| Formula | Space group | System | Theory | Result |
|---|---|---|---|---|
| Pt7PdGeSi7 | Pm | +1.5% uniaxial strain along [001] | r2SCAN meta-GGA | lattice constant a 5.604 Å; lattice constant b 7.180 Å; lattice constant c 6.084 Å; density 11.81 g/cm³; mean distance to the nearest neighbour 2.427 Å; shortest distance from Si to its first shell of neighbours 2.407 Å |
| triclinic CdSnSiGeO7 | P1 | (001) plane strained biaxially by +2%, remaining dimensions unchanged | SevenNet-0+D3(BJ) (machine-learned potential) | energy relative to the unstrained cell 9.912 meV/atom; mean in-plane stress, positive in tension 5.983 GPa |
| orthorhombic ordered NbAs0.5P0.5 | Imm2 | biaxial ε∥ = -0.8%, (001) plane | TPSS | density of states within about 0.2 eV of the Fermi level 0.169 states/eV per atom |
| IrAl3 | Pm-3m | - | GGA-PBEsol | bulk modulus 166 GPa |